First-principles data

crystal	symmetry	method	film k at 248 nm	refractive index n of the film at 248 nm
Ag2BeGeTe4	I-4	r2SCAN with the gap of HSE06, with independent particles	2.04	2.58
N21Nb15Si4	P-6m2, #187	r2SCAN, with independent particles	1.76	2.67